DFT results

[r2SCAN+rVV10] Na3TeH (Pm-3m), neutral Te vacancy, 40-atom cell, from the pure elements: energy of formation = 4.61 eV
[SCAN+rVV10] Rh2AgSe4 (I41/amd, No. 141), Rh_Ag× center, 28-atom simulation cell, with respect to the elemental phases (remark: doubtful: it includes the strain energy of another functional's geometry): energy of formation = -0.03 eV
[DFT (LDA)] Pt4SSe6Te (Cm, No. 8), V_Se× center (site 4 of 6), 24-atom simulation cell, with respect to the elemental phases (remark: doubtful: it includes the strain energy of another functional's geometry): energy of formation = 2.00 eV
[SevenNet-l3i5 (machine-learned potential)] BaYB12 (P4/mmm, No. 123), V_B× center (site 1 of 3), 28-atom simulation cell, with respect to the elemental phases: energy of formation = 2.28 eV
[BEEF-vdW] ordered In0.4Al0.6As (Cm, No. 8), Al_As× center (site 3 of 5), 30-atom simulation cell, with respect to the elemental phases (remark: doubtful: it includes the strain energy of another functional's geometry): energy of formation = 3.31 eV
[DFT (PBEsol)] Sc2FeAl4Si2 (I4/mmm), neutral Ar interstitial, 36-atom cell, from the pure elements (remark: doubtful: it relaxed to a cell whose proportions differ from the given one's by over 8%): energy of formation = 6.15 eV
[DFT (PBEsol)] CaAu4Al8Si (P4mm, No. 99), V_Au× center (site 3 of 4), 28-atom simulation cell, with respect to the elemental phases: energy of formation = 2.94 eV
[DFT (r2SCAN)] ScZnCrO4 (Imma, No. 74), Sc_Zn× center, 28-atom simulation cell, with respect to the elemental phases: energy of formation = -2.79 eV
[PET-OMat-S (machine-learned potential)] TiRhAl5 (P4/mmm, No. 123), V_Rh× center, 28-atom simulation cell, with respect to the elemental phases: energy of formation = 2.99 eV
[optPBE-vdW] SnSi11 (P31m, No. 157), O_i× center, 36-atom simulation cell, Si-rich chemical potentials (remark: doubtful: it includes the strain energy of another functional's geometry): energy of formation = -2.73 eV
[DFT (PBEsol)] AuCu4Si (C2/m, No. 12), V_Si× center, 24-atom simulation cell, with respect to the elemental phases (remark: doubtful): energy of formation = 0.75 eV
[DFT (PBEsol)] Au3CuSn4 (P-3m1, No. 164), V_Au× center (site 3 of 4), 48-atom simulation cell, with respect to the elemental phases: energy of formation = 0.82 eV
[LAK] HfNb2VN4 (P3m1, No. 156), N_i× center, 32-atom simulation cell, with respect to the elemental phases (remark: doubtful: it includes the strain energy of another functional's geometry): energy of formation = 5.35 eV
[DFT (PBEsol)] Cs2AuBi (Cmcm, No. 63), V_Cs× center, 32-atom simulation cell, with respect to the elemental phases (remark: doubtful): energy of formation = 1.33 eV
[PET-OMAD-S (machine-learned potential)] Zr3Rh2AuAl3 (P-62m, No. 189), Au_Zr× center, 27-atom simulation cell, with respect to the elemental phases: energy of formation = 1.48 eV
[PET-OMat-S (machine-learned potential)] Y3Pt2Au3 (P31m), neutral Pt-on-Au antisite, 24-atom cell, from the pure elements: energy of formation = -0.29 eV
[DFT (LDA)] ordered V3W0.5Mo0.5 (P4/mmm, No. 123), Vac_V× center (site 3 of 3), 32-atom simulation cell, with respect to the elemental phases (remark: doubtful: it includes the strain energy of another functional's geometry): energy of formation = 3.40 eV
[hybrid DFT (HSE06)] NaAg3HfS4 (P-43m), neutral Ag vacancy, 36-atom cell, from the pure elements (remark: doubtful: it includes the strain energy of another functional's geometry): energy of formation = 1.76 eV
[DFT (r2SCAN)] MnCoGe (P31m, No. 157), V_Ge× center (next to 3 Co and 6 Mn), 27-atom simulation cell, with respect to the elemental phases (remark: doubtful: it relaxed to a cell whose proportions differ from the given one's by over 8%): energy of formation = 1.45 eV
[DFT (LDA)] Zr2Sn2S7Se (Pm, No. 6), V_S× center (site 5 of 5), 24-atom simulation cell, with respect to the elemental phases (remark: doubtful: it includes the strain energy of another functional's geometry): energy of formation = 1.23 eV
[hybrid DFT (HSE06)] Nb2Rh3Ni3 (Pmmm, No. 47), Ni_Rh× center (site 1 of 3), 32-atom simulation cell, with respect to the elemental phases (remark: doubtful: it includes the strain energy of another functional's geometry): energy of formation = 0.80 eV
[hybrid DFT (HSE06)] Rb5NaO2Te (P4/mmm), neutral Rb vacancy (12-fold site), 36-atom cell, from the pure elements (remark: doubtful: it includes the strain energy of another functional's geometry): energy of formation = 2.12 eV
[DFT (r2SCAN)] ordered Si3.5Ge1.5C2 (P1, No. 1), V_Si× center (site 5 of 7), 28-atom simulation cell, with respect to the elemental phases: energy of formation = 1.36 eV
[DFT (r2SCAN)] Ba2MgAu4Si3 (P-4m2, No. 115), N_i× center, 40-atom simulation cell, with respect to the elemental phases: energy of formation = -0.07 eV